rVV10 predicts that C20H8F2Mn2O8S2 [#2] (remark: doubtful) has a direction-averaged hole mass mh (harmonic mean) of 3.583 m₀. rVV10 predicts that r-BN [R3m] has a direction-averaged hole mass mh (harmonic mean) of 0.936 m₀.